DFT results

compound	theory	remark	result
exchange reaction TaI5(g) + Al(C2H5)3(g) → Ta(C2H5)I4(g) + Al(C2H5)2I(g)	PW6B95-D3(BJ)//ωB97X-D3(BJ)	not checked against measurements; the saddle lies below the separated products	activation enthalpy at 298 K relative to the separated reactants on the singlet surface -51.1 kJ/mol
the gas-phase reaction Ir(EtCp)(C2H4)2 + NH3 → Ir(NH2)(C2H4)2 + EtCpH	PBE0-D3(BJ)	not checked against measurements; the saddle lies below the separated products; the barrier from the reactants' complex may be much higher	one-step barrier height in enthalpy at 298 K with respect to the free reactants 156.7 kJ/mol; S(TS) − ΣS(separated reactants) at 298 K and 1 bar, one step -164 J/(mol K)
gas-phase reaction Mo(O)HCl2 → MoOCl + HCl	ωB97M(2)//PBE0-D3(BJ)	not checked against measurements; the saddle lies below the separated products; the products need a change of spin	enthalpy of activation at 298 K (one step) 216.0 kJ/mol
the gas-phase ligand exchange WCl6 + SiH2Cl2 → WHCl5 + SiHCl3	CCSD(T)//ωB97X-D3(BJ)	not checked against measurements; its basis overbinds saddles with such heavy atoms, so the barrier is probably too low	activation enthalpy at 298 K relative to the separated reactants on the singlet surface 88.2 kJ/mol
gas-phase reaction BiH2(OiPr) → BiH + iPrOH	PBE0-D3(BJ)	not checked against measurements; the products need a change of spin	enthalpy of activation at 298 K (one step) 140.6 kJ/mol; activation entropy ΔS‡ at T = 298 K and p = 1 bar for a single step -3 J/(mol K)
the gas-phase reaction CH3OH → HCHO + H2	r2SCAN+rVV10//PBE0-D3(BJ)	the same calculation in ωB97M-V missed its lab check on main-group barriers	activation enthalpy at 298 K (one step) 350.9 kJ/mol
gas-phase reaction GaCl2(NHEt) → GaCl2(NH2) + C2H4	ωB97M(2)//PBE0-D3(BJ)	not checked against measurements	enthalpy of activation at 298 K (one step) 315.2 kJ/mol
the gas-phase reaction AlEt3 + NH3 → AlEt2(NH2) + C2H6	r2SCAN-D4//PBE0-D3(BJ)	not checked against measurements; the barrier from the reactants' complex may be much higher	one-step barrier height in enthalpy at 298 K with respect to the free reactants -8.1 kJ/mol